| crystal | space group | system | functional | unit-cell parameter a [Å] | cell parameter along the c axis [Å] | ΔV/V (per-atom volumes) [%] |
|---|---|---|---|---|---|---|
| hexagonal WSeTe | P6₃mc, No. 186 | iodine-for-tellurium substitution, 1 in 8 | PBE+D3(BJ) | 3.381 | 13.24 | -0.405 |